Computed values

[OFR2] Au (gold), In on a lattice site, 1 in 27 (remark: doubtful: it includes the strain energy of another functional's geometry): substitution energy E_sub = -0.82 eV
[LAK] stannite Ag2ZnSnTe4, Cd incorporated on the Zn sublattice, 1 in 4 (remark: doubtful: it includes the strain energy of another functional's geometry): substitution energy E_sub = -0.09 eV
[AM05] beta-moly disilicide (No. 180), Re incorporated on the Si sublattice, 1 in 18 (remark: doubtful: it includes the strain energy of another functional's geometry): substitution energy E_sub = 3.42 eV
[HSE] CaZnIn5 (No. 123), Y incorporated on the Ca sublattice, 1 in 4: substitution energy E_sub = -0.47 eV
[r2SCAN+rVV10+SOC] GaSe (gallium monoselenide) (No. 187), Pt incorporated on the Se sublattice (site 2 of 2), 1 in 16 (remark: doubtful: it includes the strain energy of another functional's geometry): substitution energy E_sub = 1.97 eV
[SevenNet-0 (machine-learned potential)] Lu2SiO5 (P21/c), Ge substituting for Si, 1 in 4: substitution energy E_sub = 3.45 eV
[GGA-PBEsol] hexagonal Mn3Ge (No. 194), Zn incorporated on the Ge sublattice, 1 in 6: substitution energy E_sub = 1.14 eV
[HSE] Cu2O (red copper oxide) (No. 224), Sn incorporated on the Cu sublattice, 1 in 16 (remark: doubtful: it includes the strain energy of another functional's geometry): substitution energy E_sub = 1.52 eV
[mBEEF] In2Ga3Al3P8 (No. 6), Pb incorporated on the Al sublattice (site 2 of 3), 1 in 6 (remark: doubtful: it includes the strain energy of another functional's geometry): substitution energy E_sub = 2.81 eV
[GGA-PBEsol] ilmenite lithium metaniobate, P incorporated on the O sublattice, 1 in 24: substitution energy E_sub = 6.58 eV
[vdW-DF-cx] β-mercury(II) sulfide, Mn incorporated on the Hg sublattice, 1 in 16 (remark: doubtful: it includes the strain energy of another functional's geometry): substitution energy E_sub = -0.39 eV
[r²SCAN] Au3Cu13 (No. 38), Pt incorporated on the Au sublattice (next to 2 Au and 10 Cu), 1 in 6: substitution energy E_sub = -0.49 eV